Calculated properties

Compound, Space group, System, Method, Remark, Nb-site bond length averaged over the 8 nearest neighbours [Å]
monoclinic MoNbSe4, "P21/m, no. 11", -, PBE+D3(BJ), -, 2.776
monoclinic NbTe4W, "P21/m, no. 11", -, PBE+D3(BJ), -, 2.846
monoclinic NbW7, "P2/m, no. 10", -, PBEsol, -, 2.754
orthorhombic NbSe8Sn3, "Cmmm, no. 65", external pressure of 1 GPa, PBEsol, "doubtful: the cells may differ in a second way, such as a distortion that only some of them made, so their differences needn't come from the stated change", 2.628